Simulation summary

PBEsol (partly with r2SCAN force constants) + T-matrix and Boltzmann transport gives Fe on C's site in 4H-SiC (P63mc) (4H polytype, quasi-cubic (k) C site, neutral, Fe relaxed off the site, like an interstitial beside a vacancy, 1e20 defects/cm³) (remark: the same calculation in r2SCAN missed its lab check; from a small supercell, whose images affect the defect strongly) a mean phonon-defect scattering rate (2 THz) of 0.98 ns⁻¹, a mean phonon-defect scattering rate (3 THz) of 15 ns⁻¹, a mean phonon-defect scattering rate (4 THz) of 200 ns⁻¹, a mean phonon-defect scattering rate (6 THz) of 200 ns⁻¹, a mean phonon-defect scattering rate (8 THz) of 150 ns⁻¹ and a mean phonon-defect scattering rate (12 THz) of 150 ns⁻¹.